Simulation summary

Formula; Space group; Method; max. clamped EO coefficient rij [pm/V]; Clamped (n³r)_max [pm/V]; Largest clamped electro-optic figure of merit n³r/ε with ε along the field [pm/V]
monoclinic TiAlYBaO₆; No. 8; at 0 K, r2SCAN; 24.69; 266.5; 4.40